First-principles data

PBEsol on r2SCAN geometries gives the recoil ejection of F from the surface of H-terminated Si(100)-(2×1) (one H per dimer atom) after addition of 3.4 HF per nm² (kick along the outward normal to the F atom, which has 1 F-Si bond to the surface and is outermost, 1.18 nm² cell at 0 K) (remark: the same calculation in r2SCAN missed its lab check on differences between elements' cohesive energies) an energy to remove a neutral F atom to infinity without relaxation of 7.03 eV.

ωB97X-D3(BJ) predicts that the transition state of the gas-phase oxidative addition IrCp + NH3 → IrH(NH2)Cp (singlet path) has a length of the breaking N–H bond of 1.29 Å, a Mayer bond order (MBO) of the N–H bond being broken of 0.47, an Ir-N distance (forming bond) of 2.01 Å, a Mayer bond order (MBO) of the Ir–N bond being formed of 0.67, an Ir-H distance (forming bond) of 1.71 Å and a Mayer bond order (MBO) of the Ir–H bond being formed of 0.56.

optB88-vdW on rev-vdW-DF2 geometries predicts that an ordered monolayer of the phosphonic acid C11H23O3P (R-PO(OH)2 → RPO3H* + H*, R = undec-10-enyl, H* on a surface anion) on bare rutile TiO2(110) (remark: this kind of calculation missed its lab check; sensitive to the slab's thickness; at one density or more, not every molecule is bonded to the surface; at one density or more, protons moved, so the layer isn't quite the equation's product) has a packing density with the lowest energy per molecule among 2.61, 3.49 and 5.23 of 2.61 molecules/nm².

harmonic transition-state theory on rev-vdW-DF2 predicts that the reaction Rh(EtCp)(cod)* → Rh(cyclo[CCH2CH2CHCHCH2CH2CH])(EtCp)* + H* on Rh(211) precovered with 7.9 NH per nm² (1.78 nm² cell, cod: 1,5-cyclooctadiene) (remark: this method missed its lab check on clean surfaces' barriers; any barrier to entering the layer is left out; may be too fast, as any rise to the separated fragments isn't counted) has a log10 of the reactive uptake coefficient at 300 °C, excluding site blocking by the layer of -2.0.